Simulation summary

Q: What does DFT-LDA give for trigonal Bi2SeTe in P3m1 ((0001) in-plane biaxial strain of -1%) (remark: doubtful: the k-points may have missed a band edge, or a crossing of bands)?
A: The calculated band gap is 0.15 eV.

Q: What does DFT (PBE) give for NbWMo5 in Fmm2 (+0.8% uniaxial strain along [001])?
A: The calculated band gap is 0.00 eV.